{"compound": "amorphous InGaZnO4 of low density (5.53 g/cm³)", "system": "O atom (bonded to 1 In, 1 Ga and 2 Zn; 3.00 Å from the defect) at interstitial H (charge -1; as a hydroxyl; nearest metals Zn at 2.4 Å, Zn at 2.6 Å, In at 2.8 Å, Zn at 3.2 Å and In at 3.3 Å)", "method": "DFT-r2SCAN", "remark": "not checked against measurements; a learned potential made the glass; metals trap two of the electrons, and in HSE06 such forms are almost never as stable as charge +1; without the cell's charged background, about 0.2 eV higher per unit of positive charge; with the core hole its sign may differ", "initial-state chemical shift of the O 1s binding energy from its mean in the defect-free film [eV]": 0.00, "O 1s binding energy shift in the initial-state approximation, relative to the same atom without the defect [eV]": -0.51}